{"compound": "tetragonal ordered Ge0.375Sn0.5Si0.125", "space_group": "I-42m", "method": "WC", "remark": "doubtful: it includes the strain energy of another functional's geometry", "energy of mixing from Ge3Si5 and Ge3Sn5 in the I-42m structure [meV/atom]": 24.38}